First-principles data

rev-vdW-DF2 gives substitutional Mo at the Ta site 1.3 Å below the Al-terminated Al₃Ta(110) surface a Mo z-coordinate relative to the top atoms of the clean slab (positive towards vacuum) of -1.35 Å, a distance of Mo from the ideal lattice position of 0.09 Å, a r(Mo–nearest Al) of 2.61 Å, a Bader charge on Mo of -1.37 e and a maximum host-atom displacement Δr_max of 0.04 Å.
rev-vdW-DF2 predicts that Mo substituting for one Rh atom at a depth of 4.3 Å in Rh(111) has a Mo z-coordinate relative to the top atoms of the clean slab (positive towards vacuum) of -4.32 Å, a distance of Mo from the ideal lattice position of 0.01 Å, a r(Mo–nearest Rh) of 2.66 Å, a Bader charge on Mo of 0.99 e and a maximum host-atom displacement Δr_max of 0.04 Å.
rev-vdW-DF2 predicts that Mo_Si in NiSi₂(111) (Si termination, depth 3.0 Å) (off-site relaxation of Mo) has a Mo z-coordinate relative to the top atoms of the clean slab (positive towards vacuum) of -2.24 Å, a distance of Mo from the ideal lattice position of 2.38 Å, a r(Mo–nearest Si) of 2.42 Å, a r(Mo–nearest Ni) of 2.73 Å, a Bader charge on Mo of 0.10 e and a maximum host-atom displacement Δr_max of 0.35 Å.